Simulation summary

## TiWAl6 [C2/m]
r2SCAN meta-GGA results
formation energy: -0.33 eV/atom

## fluorite-type ruthenium dioxide
DFT (PBEsol) results
formation energy: -0.94 eV/atom
experiment: RuO2 (P42/mnm): formation enthalpy -72.8 kcal/mol (298 K)

## ordered Hf$_{1.5}$Zr$_{0.5}$N [Amm2]
PW91 results
remark: doubtful: it includes the strain energy of another functional's geometry
formation energy: -1.28 eV/atom

## thorium monoarsenide (ThAs) [Pm$\bar{3}$m]
DFT (PBEsol) results
formation energy: -1.16 eV/atom

## ordered Cd$_{0.625}$Mg$_{0.375}$Te [Cm]
PET-OMAD-S (machine-learned potential) results
formation energy: -0.54 eV/atom

## CoPt$_3$Si$_4$ [Pm]
r2SCAN meta-GGA results
formation energy: -0.65 eV/atom

## LaYAl$_2$O$_6$ [R32]
DFT-LDA results
remark: doubtful: it includes the strain energy of another functional's geometry
formation energy: -3.64 eV/atom

## Hf$_2$TaC$_2$N [P$\bar{3}$m1]
DFT (PBE) results
remark: doubtful: it includes the strain energy of another functional's geometry
formation energy: -1.16 eV/atom

## ZnAl$_2$SiO$_6$ [I4/m]
r²SCAN+D3(BJ) results
formation energy: -2.15 eV/atom

## In$_4$Al$_2$P$_5$Sb [Cm]
r2SCAN meta-GGA results
formation energy: -0.38 eV/atom

## cadmium metastannate (CdSnO$_3$) [C2/m]
DFT (PBEsol) results
remark: doubtful: it includes the strain energy of another functional's geometry
formation energy: -1.40 eV/atom

## GdRe4Si2 [P42/mnm]
PBE+U results
formation energy: -0.44 eV/atom